gaseous InFBr2, name: dibromofluoroindium; ωB97X-D3(BJ); harmonic wavenumber (mode 1 of 6 in ascending order): 62 cm-1; harmonic wavenumber (mode 2 of 6 in ascending order): 105 cm-1; harmonic wavenumber (mode 3 of 6 in ascending order): 116 cm-1; harmonic wavenumber (mode 4 of 6 in ascending order): 251 cm-1; harmonic wavenumber (mode 5 of 6 in ascending order): 315 cm-1; harmonic wavenumber (mode 6 of 6 in ascending order): 615 cm-1
α-cristobalite SiO2(101) slab bearing 4.9 single silanols (≡Si-OH) per square nanometer of surface, band of the rock of CH3 bonded to C (the 2nd highest in wavenumber of 4 such; 4 modes per cell) at the reacting site after the step O-H* + Mo(NtBu)2(NMe2)2 → O-Mo(NtBu)2(NMe2)* + HNMe2, 1.6 nm² surface cell; GGA-PBEsol (remark: such values missed their lab check in r2SCAN+rVV10; the product may have lower forms); harmonic wavenumber (intensity-weighted mean): 997 cm-1
4H-SiC, F in an interstitial position, 4H polytype, charge -1, C3v symmetry, local vibrational mode: the 2nd highest of 2 found about its light atoms, mostly of atoms other than the defect's F, 2-fold degenerate, in a phonon gap; RPBE at r²SCAN's lattice (remark: its lab check passed, but had no case like this; further local modes may be missing); harmonic wavenumber: 703 cm-1
otherwise hydrogen-covered silicon (110) face, band of the rock of CH3 bonded to Si (mixed with the wag of SiH2 bonded to C and Si; Si-C stretch of CH3 bonded to Si; the lower in wavenumber of 2 such; one mode per cell) at the reacting site after the step SiH3CH3(g) → SiH2CH3* + H* (at two bonded surface atoms (bare Si and bare Si)), 1.3 nm² surface cell; GGA-PBEsol (remark: the product may have lower forms); harmonic wavenumber: 641 cm-1
beta-Ga2O3, Si atom occupying a Ga lattice site, charge +1, at a 4-fold site of Ga, Cs symmetry, local vibrational mode: the 3rd highest of 4; RPBE at r²SCAN's lattice (remark: its lab check passed, but had no case like this; may lie within the host's longitudinal optical band); harmonic wavenumber: 845 cm-1
OH/H-terminated Ge(100)-(2×1) (one of each per dimer, all OH on the same side of the dimer row), band of the Ge-H stretch of GeH bonded to three Ge (one mode per cell) at the reacting site before the step O-H* + MoO2Cl2 → O-MoO2Cl* + HCl, 1.3 nm² surface cell; GGA-PBEsol; harmonic wavenumber: 2008 cm-1
wurtzite GaN [P63mc], Si on Ga's site next to interstitial N, charge 0, Cs symmetry, local vibrational mode: the 8th highest of 11, in a phonon gap; r²SCAN (remark: its lab check passed, but had no case like this); harmonic wavenumber: 498 cm-1; harmonic wavenumber (¹⁵N in place of ¹⁴N at the defect's N): 495 cm-1; harmonic wavenumber (³⁰Si in place of ²⁸Si at the defect's Si): 497 cm-1
hydroxylated monoclinic HfO2(-111), with 2.3 terminal OH and 2.3 bridging OH per nm², band of the O-H stretch of OH bonded to Hf (one mode per cell) at the reacting site before the step O-H* + SiMe3(NMe2) → O-SiMe3* + HNMe2, 1.3 nm² cell; r²SCAN+rVV10 (remark: such values missed their lab check in r2SCAN+rVV10); harmonic wavenumber: 3809 cm-1; anharmonic wavenumber (Morse estimate): 3623 cm-1; harmonic wavenumber with D in place of H: 2772 cm-1